AuF3 (gold trifluoride) (space group P6_122, No. 178) by HSE06 hybrid DFT → computed least direct gap 3.62 eV, computed band gap with spin-orbit coupling 3.47 eV, computed least direct gap with spin-orbit coupling 3.49 eV
Sc5Sn (space group Cmmm) by r2SCAN meta-GGA → log moment slope with log volume 0.65, hydrostatic bulk modulus 64.6 GPa
CsRb2Mo3F12 (space group R-3m, No. 166) by r2SCAN+U → effective density of valence states at 300 K 1.2e+21 per cm³, distance to the next valence band of its spin 0.00 eV, distance to the valence top of the other spin 2.72 eV
Zr4CuSnC2 (space group P-6m2, No. 187) by r2SCAN meta-GGA → mean Bader basin volume (Zr) 14.0 Å³, mean Bader basin volume (Cu) 21.8 Å³, mean Bader basin volume (Sn) 28.6 Å³, mean Bader basin volume (C) 14.8 Å³
Ba2PdP3 (space group P2_1/c, No. 14) by r2SCAN+rVV10 → mean Bader basin volume (Ba) 26.2 Å³, mean Bader basin volume (Pd) 22.9 Å³, mean Bader basin volume (P) 24.5 Å³
Sr2Rh3PdGe4 (space group P-4m2) by r2SCAN meta-GGA → mean Bader basin volume (Sr) 17.4 Å³, mean Bader basin volume (Rh) 21.3 Å³, mean Bader basin volume (Pd) 20.0 Å³, mean Bader basin volume (Ge) 17.8 Å³
ScFe2B2 (space group I4/mmm) by r2SCAN meta-GGA → absorption of a small sphere in water (400 to 700 nm) 14 μm²/μm³, absorption of a small sphere in water (700 to 1350 nm) 4.7 μm²/μm³
GeIrO4 (space group Cmmm) by r2SCAN meta-GGA → interband ε2 (0.5 eV) 25, interband ε2 (0.75 eV) 14, interband ε2 (1 eV) 3.6, interband ε2 (1.25 eV) 2.7, interband ε2 (1.5 eV) 1.3, interband ε2 (2 eV) 0.31
Co2RhIr9 (space group P4/mmm, No. 123) by r2SCAN meta-GGA → formation energy 0.03 eV per atom
K2S2O8 (space group P-1) by r2SCAN meta-GGA → nearest neighbours (S–O) 1.44 Å, nearest neighbours (O–O) 1.49 Å, nearest neighbours (K–O) 2.74 Å
Ag3Ni3PtO8 (space group C2/m, No. 12) by r2SCAN+U → states at the Fermi level per eV per atom of its element (Ag 4d) 0.15, states at the Fermi level per eV per atom of its element (Ni 3d) 0.24, states at the Fermi level per eV per atom of its element (Pt 5d) 0.14, states at the Fermi level per eV per atom of its element (O 2p) 0.25
Ca2Au3Sn5 (space group Cmc2_1, No. 36) by r2SCAN meta-GGA → formation energy -0.44 eV per atom
Mn2TaGa (space group P4/mmm, No. 123) by r2SCAN meta-GGA → formation energy -0.16 eV per atom
V2MnPd9 (space group P4/mmm) by r2SCAN meta-GGA → field gradient Vzz (V) -1.73 ×10²¹ V/m², field gradient's asymmetry (V) 0.00, quadrupole coupling size (V) 2.17 MHz, highest NQR line (V) 0.465 MHz, field gradient Vzz (Mn) 0.61 ×10²¹ V/m², field gradient's asymmetry (Mn) 0.00
LaThNi2 (space group P21/m) by r2SCAN meta-GGA → states at the Fermi level per eV per atom of its element (La 5d) 0.78, states at the Fermi level per eV per atom of its element (La 4f) 0.085, states at the Fermi level per eV per atom of its element (Th 6d) 0.84, states at the Fermi level per eV per atom of its element (Th 5f) 0.20, states at the Fermi level per eV per atom of its element (Ni 3d) 0.27
Fe7Sb10O18Cl8 (space group P-1, No. 2) by r2SCAN+U+rVV10 → elastic constant (C24) 8.6 GPa, elastic constant (C25) 5.5 GPa, elastic constant (C26) -13.9 GPa, elastic constant (C34) 2.7 GPa, elastic constant (C35) 16.4 GPa, elastic constant (C36) -5.3 GPa
TlCuNpS3 (space group Cmcm, No. 63) by r2SCAN meta-GGA → volume 23.9 Å³ per atom
YAuGa (space group Imm2, No. 44) by r2SCAN meta-GGA → elastic constant (C11) 197 GPa, elastic constant (C12) 49.0 GPa, elastic constant (C13) 85.3 GPa, elastic constant (C22) 152 GPa, elastic constant (C23) 55.3 GPa, elastic constant (C33) 184 GPa
Al2SnS4 (space group Cccm) by r2SCAN shifted to the HSE06 gap → computed onset above band gap 0.43 eV, onset of direct absorption at 10 per μm 3.32 eV, direct absorption at 589 nm 0.00 per μm, efficiency of an ideal solar cell 0.5 μm thick by direct absorption 3.4 %
La2Pd6Ge (space group C2/m, No. 12) by r2SCAN meta-GGA → formation energy -0.81 eV per atom
Rb2TlHoF6 (space group I4/m) by r2SCAN meta-GGA (remark: 4f levels left out) → energy above hull 32 meV/atom, density 5.28 g/cm³, formation energy with spin-orbit coupling -3.327 eV/atom
Na2PdPtO4 (space group P2/m, No. 10) by r2SCAN meta-GGA → distance to the next valence band 0.44 eV
NiPtCuSn (space group Pmmm, No. 47) by r2SCAN meta-GGA → mean Bader charge (Ni) -0.01 e, mean Bader charge (Pt) -0.90 e, mean Bader charge (Cu) 0.16 e, mean Bader charge (Sn) 0.75 e
SrIrN (space group P4_2/mmc, No. 131) by r2SCAN meta-GGA → computed band gap with spin-orbit coupling 0.00 eV